Crystal, Space group, Case, Theory, ²⁷Al quadrupolar coupling constant [MHz], N↑ − N↓ in the atom's Voronoi cell [electrons]
α-aluminum(III) oxide, -, "Fe incorporated on the Al sublattice (FeAl), charge +2, spin 3/2, about C3 symmetry, nucleus: Al with 6 O at 1.85 to 1.95 Å, 3.3 Å from the atom with the most spin, mean of 3 alike", DD-PBE0 on HSE06 geometries, 3.77, 0.003
wurtzite AlN, P63mc, "O on N's site next to a vacancy of N, charge +1, spin 1/2, about Cs symmetry, nucleus: Al with 2 N at 1.88 Å and 1 O at 1.99 Å, with the most spin", PBEsol on HSE06 geometries, 14.5, 0.217